DFT results

r²SCAN gives Ti3MoC4 (space group R-3m) an average DOS within approximately ±0.2 eV of the Fermi level of 0.261 states/eV per atom.
r²SCAN predicts that the (001) surface of MgRuO4 (space group P21/c) (10.0 Å film) has an average DOS within approximately ±0.2 eV of the Fermi level of 0.775 states/eV per atom.